We ran r²SCAN+D3(BJ) on LiRuF6 (P312, #149) (+1% biaxial strain in the (11-20) plane) and found that its largest single-site spin moment (m_max) is 1.831 μ_B, its E_strain is 0.544 meV/atom and its mean in-plane normal stress in the tension-positive convention is 0.730 GPa.
When Co2PdPt5 (I4/mmm) (-1.2% uniaxial strain along [001]) is calculated with r2SCAN, the cell volume per atom is 14.4 Å³ per atom.
When Mn2OSe (P3m1, #156) (at 1 GPa) is calculated with N12, the magnetic moment is 0.76 Bohr magnetons per atom.
When Al3BP3As (Pmm2, #25) (+0.75% biaxial strain in the (001) plane) is calculated with r2SCAN, the a-axis length is 3.738 Å, the b is 7.578 Å, the c-axis length is 5.310 Å, the D_calc is 2.866 g cm⁻³, the mean nearest-neighbor separation is 2.217 Å and the minimum first-shell distance around As is 2.400 Å.
When HfNb3PdIn (P1) is calculated with r2SCAN, the aggregate shear-wave velocity VS is 2.067 km s⁻¹ and the Debye temperature derived from elastic moduli is 262.7 K.
We ran HSE06 on Cd3ZnTe3S (Pmm2, #25) (-2% uniaxial strain along [001]) and found that its first-shell S bond distance (max.) is 2.562 Å and its mean strain normal to the load axis is 0.783 %.
We ran DD-r²SCANH on CsLiHgS2 (I-4m2, #119) (on the lattice of CsLiHgSe2) and found that its theoretical Eg is 2.47 eV.
When CaHfSe3 (P-1, #2) is calculated with optPBE-vdW, the enthalpy of formation is -1.53 eV atom⁻¹.